{"formula": "SnSiO4", "sg": "Cmmm, no. 65", "case": "-1% uniaxial strain along [001]", "xc": "DFT-r2SCAN", "longest distance from O to its first shell of neighbours [Å]": 2.282, "mean transverse strain [%]": 0.303}
{"formula": "B-V2O5", "case": "+4.5% biaxial strain in the (010) plane", "xc": "DFT-r2SCAN", "longest distance from O to its first shell of neighbours [Å]": 1.818, "strain normal to the (010) plane [%]": -3.099}
{"formula": "V2MgO6", "sg": "C2/m, no. 12", "case": "+1.6% biaxial strain in the (001) plane", "xc": "DFT-r2SCAN", "remark": "doubtful: this method may have relaxed the cell to another structure than the given one", "longest distance from O to its first shell of neighbours [Å]": 2.301, "strain normal to the (001) plane [%]": -1.406}
{"formula": "YNbO4", "sg": "P2/c", "case": "-2.4% uniaxial strain along [100]", "xc": "DFT-HSE06", "longest distance from O to its first shell of neighbours [Å]": 1.947, "mean transverse strain [%]": 0.778}
{"formula": "TiO2", "sg": "Pna21, no. 33", "xc": "DFT-PBEsol", "longest distance from O to its first shell of neighbours [Å]": 1.804}
{"formula": "NiCuGe3O8", "sg": "Cm, no. 8", "case": "-1.5% biaxial strain in the (100) plane", "xc": "DFT-HSE06", "longest distance from O to its first shell of neighbours [Å]": 2.105, "strain normal to the (100) plane [%]": 1.039}
{"formula": "CdPtSn2O6", "sg": "Cmmm", "case": "+1.5% uniaxial strain along [001]", "xc": "DFT-r2SCAN", "longest distance from O to its first shell of neighbours [Å]": 2.356, "mean transverse strain [%]": -0.361}
{"formula": "Bi4MgO8", "sg": "P-1, no. 2", "case": "+2% biaxial strain in the (001) plane", "xc": "DFT-HSE06", "longest distance from O to its first shell of neighbours [Å]": 2.391, "strain normal to the (001) plane [%]": -1.324}
{"formula": "ferroelectric orthorhombic ZrO2", "case": "-0.5% biaxial strain in the (010) plane", "xc": "DFT-r2SCAN", "longest distance from O to its first shell of neighbours [Å]": 2.259, "strain normal to the (010) plane [%]": 0.344}
{"formula": "NbOCl2Br", "sg": "C2/m, no. 12", "case": "at 4 GPa", "xc": "r2SCAN+D3(BJ)", "longest distance from O to its first shell of neighbours [Å]": 1.898, "change in volume [%]": -13.40}
{"formula": "AlNbO4", "sg": "P2/c", "case": "+1% biaxial strain in the (100) plane", "xc": "DFT-r2SCAN", "longest distance from O to its first shell of neighbours [Å]": 2.151, "strain normal to the (100) plane [%]": -0.919}
{"formula": "MoLuO4Br", "sg": "P-1, no. 2", "xc": "DFT-HSE06", "longest distance from O to its first shell of neighbours [Å]": 1.809}